Calculated properties

PBEsol predicts that Ni₂NbTaSi₂ (Pmn2₁, no. 31) (P = 12 GPa) has a volume of 13 Å³/atom.